DFT results

Co monomer on Mo(110) with a quarter of the first-layer atoms replaced by Ge by RPBE (remark: the same calculation in r2SCAN+rVV10 missed its lab check on metal adatoms; the added element's arrangement is assumed) -> adsorption energy relative to the free atom (negative = bound) -3.451 eV
single Cr adatom on monolayer MoTe<sub>2</sub> by PBEsol (remark: the same calculation in r2SCAN+rVV10 missed its lab check on metal adatoms; a closer site of lower spin may have been missed) -> adsorption energy relative to the free atom (negative = bound) -1.269 eV